First-principles data

Calculations on the gas-phase ion-pair formation e⁻ + GeF4(SMe2) → GeF3(SMe2)⁺ + F⁻ + e⁻ with ωB97M-V//ωB97X-D3(BJ) (remark: not checked against measurements) yield a 0 K thermochemical threshold energy of 8.48 eV. With r²SCAN-D4//ωB97X-D3(BJ), we obtain for the gas-phase ion-pair formation e⁻ + ZrCpMe2 → ZrCpMe⁺ + CH3⁻ + e⁻ (remark: not checked against measurements) a 0 K thermochemical threshold energy of 8.67 eV.